Simulation summary

surface dissociation step CH3CH* + * → CH3C* + H* on Al/Sc-terminated Al3Sc(111); RPBE//rev-vdW-DF2 (remark: not checked against measurements); reaction energy (each species adsorbed separately): 0.62 eV
free-standing (01-12)-cut membrane of corundum-structured Ga2O3 (R-3c) comprising 8 cationic layers, indexed in a 5.0 × 5.0 × 13.4 Å basis, double-sided HF adsorption, 1 per side per 27 Å² cell; r2SCAN+rVV10 (remark: not checked against measurements); surface stress along the cell's 4.99 Å edge (positive if tensile): 1.61 N/m; surface stress perpendicular to the cell's 4.99 Å edge (positive if tensile): 1.30 N/m; magnitude of the shear surface stress along the cell's 4.99 Å edge: 0.74 N/m
amorphous SiO2 surface with an OH density of 4.1 nm⁻², reaction O-H* + Ru(EtCp)2 → O-Ru(EtCp)* + EtCpH (Ru(EtCp)2 = bis(ethylcyclopentadienyl)ruthenium) at a full inhibitor layer of trimethoxy(propyl)silane (bound by Si(nPr)(OMe)3 + H* → SiC5H13O2* + CH4O; 2.8 per nm²), 1.45 nm² supercell, gas pressure 10 Pa; transition-state theory on rev-vdW-DF2//r2SCAN+rVV10 (remark: not checked against measurements; from a constrained structure, not a true saddle; one patch of a glass that a learned potential made; the slab has a lower form; with estimated vibrations); log10 of the rate constant of the reaction from the adsorbed state in s⁻¹ (250 °C): -55.9
gas-phase reaction SiCl4 + H2S → SiCl3(SH) + HCl; transition-state theory on PBE0-D3(BJ) (remark: not checked against measurements; the barrier from the reactants' complex may be much higher); log10 of the rate per molecule in s⁻¹ under 100 Pa of the co-reactant (200 °C): -12.3; log10 of the rate per molecule in s⁻¹ under 100 Pa of the co-reactant (300 °C): -9.6; log10 of the rate per molecule in s⁻¹ under 100 Pa of the co-reactant (400 °C): -7.7